DFT results

Calculations on fluorite thorium(IV) oxide with r2SCAN yield a conduction-band density of states effective mass of 12.68 mₑ, a lightest principal electron mass of 2.04 mₑ, a largest principal value of the conduction-band effective mass tensor of 2.04 mₑ, a vertical energy gap from the conduction band edge to the next band up of 1.38 eV, a density of states effective mass of holes mdh of 6.98 mₑ and an effective hole mass mh* along the direction of smallest mass of 1.30 mₑ.
With r2SCAN, we obtain for Be₃Na₂O₄ [R32, rhombohedral] a formation energy per atom of -2.42 eV atom⁻¹.
With r2SCAN+rVV10, we obtain for RbKNa [Imma] a crystallographic density Dx of 1.22 g/cm³, a formation energy ΔEcp relative to the most competing phases of 23 meV/atom, an E_coh of 0.94 eV atom⁻¹ and a DOS(EF) of 0.66 per eV per atom.
With HSE06, we obtain for ThPN [Cmcm, orthorhombic] a magnetization M of 0.00 μB/atom.